DFT results

formula, case, functional, remark, result
"4H-SiC(0001), with one OH on each top Si atom", "band of the rock of CH3 bonded to N (the higher in wavenumber of 2 such; 3 modes per cell) at the reacting site after the step O-H* + Hf(NMe2)4 → O-Hf(NMe2)3* + HNMe2, 1.0 nm² cell", r2SCAN+rVV10, an idealized termination; the product may have lower forms, share of the named motion in the band 67 %
reaction Ir(EtCp)(chd)* → Ir(cyclo[C(CHCH3)CHCHCHCH])(chd)* + H* on Ir(111) precovered with 5.6 CO per nm², "1.61 nm² cell, chd: 1,3-cyclohexadiene", harmonic transition-state theory on RPBE//rev-vdW-DF2, "any barrier to entering the layer is left out; may be too fast, as any rise to the separated fragments isn't counted", "log10 of the reaction probability per collision from the gas (300 °C, if the layer doesn't block it) -22.3"
"SiMe3(NMe2) adsorbed on hydroxylated α-Al2O3(1-102), with 4.1 terminal OH and 4.1 bridging OH per nm²", "coverage 0.82 per nm², intact", HSE06-D3//r2SCAN+rVV10, not checked against measurements, adsorption energy (negative if bound) -0.90 eV
In-Zn-O in the amorphous phase (In:Zn at. ratio 1:3), "O atom (of a hydroxyl; neighbours Zn at 2.06 Å (which has 4 O), Zn at 2.07 Å (4 O), Zn at 2.12 Å (4 O); H at 0.972 Å; 0.97 Å from the defect) at interstitial H (charge +1; as a hydroxyl; nearest metals Zn at 2.3 Å, Zn at 2.4 Å, Zn at 2.5 Å, Zn at 2.8 Å and In at 3.3 Å)", LAK ΔSCF on r2SCAN geometries, "a learned potential made the glass; includes a lasting rearrangement of the glass; without the cell's charged background, about 0.2 eV higher per unit of positive charge", core-level O 1s binding-energy shift (relative to its element's mean in the defect-free film) 1.50 eV